At the r2SCAN+rVV10 level, a Sn atom (bonded to 4 Mo of the surface) of reacted SnCl4 (split into Sn (on Mo) and 4 × Cl (on Mo)) on clean Mo(110) (surface coverage 0.89 nm⁻²) (remark: other products may be lower) shows a minimum Sn–Mo bond distance to the substrate of 2.72 Å, a longest Sn–Mo bond length to the surface of 3.09 Å and a height h above the top non-H atom of the adsorbate-free slab of 2.3 Å. According to r2SCAN+rVV10, the ligand transfer O* + SF4 → O-SF3* + F*, which hands F to a top Co atom (originally bonded to 5 O) on clean CoO(100) surface (lateral cell area of 1.42 nm²) (remark: not checked against measurements; a higher saddle may lie on the way; a surface atom is also pulled from its site) has an E(TS) − E(adsorbed state) of 1.30 eV. According to DFT-r2SCAN, an O atom (bonded to 2 In and 1 Ga; 3.14 Å from the defect) at an O vacancy holding two H (charge 0; as two H on metals; the missing O was bonded to 2 In and 1 Zn; nearest metals In at 2.0 Å, In at 2.4 Å, Zn at 3.2 Å, Ga at 3.3 Å and Ga at 3.6 Å) in InGaZnO4 in the amorphous phase (remark: such values missed their lab check; a learned potential made the glass) has a ¹⁷O quadrupolar coupling constant C_Q of 4.34 MHz and a quadrupole asymmetry parameter η of 0.61. At the r2SCAN+rVV10 level, a Hf atom (bonded to 4 Cl, and to O and F of the surface) of intact adsorbed HfCl4 on (001) facet of monoclinic-phase HfO2, fluorinated to 7.6 bridging F per nm² (surface coverage 0.95 nm⁻²) (remark: one of several forms of this termination; the surface is metastable, as it has a lower form) shows a minimum bond distance r_min(Hf–Cl) of 2.30 Å, a longest Hf–Cl bond length of 2.51 Å, a Hf–O bond length to the surface of 2.06 Å, a Hf–F bond length to the surface of 2.49 Å and a height h above the top non-H atom of the adsorbate-free slab of 1.7 Å.